Ge dangling bond back-bonded to three Ge atoms near the nitrided GeO<sub>2</sub>/Ge(001) interface, 0.9 Å into the Ge from interface 1 by hybrid DFT (HSE06) (remark: one site in one model; one charge is only metastable; this method failed its lab check on Si and SiC) -> transition level above valence band of Ge (+1/0) -0.44 eV
Ge dangling bond back-bonded to three Ge atoms near the Al<sub>2</sub>O<sub>3</sub>/Ge(001) interface, 0.5 Å into the Ge from interface 2, the lower (001) face of Ge against Al2O3 by hybrid DFT (HSE06) (remark: one site in one model; one charge is only metastable; this method failed its lab check on Si and SiC) -> transition level above valence band of Ge (+1/0) -0.33 eV, transition level below conduction band of Ge (+1/0) 0.99 eV, transition level above valence band of amorphous Al2O3 (+1/0) 1.93 eV, transition level below conduction band of amorphous Al2O3 (+1/0) 3.51 eV